First-principles data

- HfSiO4 (010) surface [Cmmm, no. 65], slab thickness = 16.4 Å: rSCAN (remark: doubtful: it includes the strain energy of another functional's geometry) surface energy 1.5 J/m²
- SrTiGeO5 [P21/c, no. 14], Ga_Ge defect, 1 out of 4: revPBE (remark: doubtful: it includes the strain energy of another functional's geometry) substitution energy 1.2 eV